compound, symmetry, case, functional, result
BaPdBiO₆, P312, -, MACE-MPA-0 (machine-learned potential), minimum optical phonon frequency ω_min at the Γ point (imaginary modes negative) 73.24 cm^-1
ordered Ga₁.₅Al₀.₅NAs, R3m, with the lattice vectors of Ga₃AlN₂P₂, r²SCAN+rVV10, mean density of states in a window of roughly ±0.2 eV centred on E_F 0.096 states/eV per atom
Bi4S3O4, Amm2, -, DFT-PBEsol, minimum optical phonon frequency ω_min at the Γ point (imaginary modes negative) 48.10 cm^-1
RuMo₃C₂N₂, P3̄m1, -, MACE-MPA-0 (machine-learned potential), ΔE_f -0.04 eV atom⁻¹